Al3SbAs2 [Cmcm]
functional: PBEsol
DOS within ~0.4 eV of EF: 0.303 states/eV per atom
Voigt–Reuss–Hill shear modulus: 30.66 GPa
polycrystalline Young's modulus (Hill): 81.47 GPa
highest zone-center phonon frequency of the computed cell: 359.0 cm-1
ΔE_mix vs. P63/mmc AlAs and P63/mmc AlSb: 14.61 meV atom⁻¹
Poisson's ratio (Voigt–Reuss–Hill average): 0.329

Ge2BiInTe5 [P3m1], Pb substituting for In, 1 in 4
functional: HSE06
DOS within ~0.4 eV of EF: 0.174 states/eV per atom

RuAl6 [Cmcm], Pd substituting for Al (site 3 of 3), 1 in 24
functional: BEEF-vdW
DOS within ~0.4 eV of EF: 0.283 states/eV per atom

Li2CuAs [P-3m1], neutral Cu vacancy (V_Cu), 32-atom simulation cell
functional: PBEsol+D3(BJ)
DOS within ~0.4 eV of EF: 0.112 states/eV per atom

FeIrGa [P-62m]
functional: HSE06
DOS within ~0.4 eV of EF: 0.268 states/eV per atom
spin polarisation near the Fermi level: -8.50 %
maximum spin magnetic moment on a single atom: 3.502 μB

1T-SiTe2 [P-3m1]
functional: r2SCAN+rVV10
DOS within ~0.4 eV of EF: 0.405 states/eV per atom

Ti3SnC [C2/m], Ti-site vanadium (site 2 of 2), 1 out of 18
functional: r2SCAN+SOC
DOS within ~0.4 eV of EF: 0.884 states/eV per atom

Y2RuAgC [P4/mmm], Ag-site Cu (Cu_Ag), 1 out of 6
functional: HISS
DOS within ~0.4 eV of EF: 0.363 states/eV per atom

CaMg8Al4 [C2/m], neutral Mg vacancy (V_Mg) (12-fold site), 26-atom simulation cell
functional: PBEsol
DOS within ~0.4 eV of EF: 0.423 states/eV per atom

Na2AgPbCl6 [R3], Na-site Ca (Ca_Na) (site 1 of 2), 1 out of 8
functional: HSE06
DOS within ~0.4 eV of EF: 0.216 states/eV per atom

RuO2 [P42/mnm], P substituting for Ru, 12.5% P
functional: PBEsol
DOS within ~0.4 eV of EF: 0.635 states/eV per atom

Ta2NbV3N6 [P-6]
functional: mBEEF
DOS within ~0.4 eV of EF: 0.246 states/eV per atom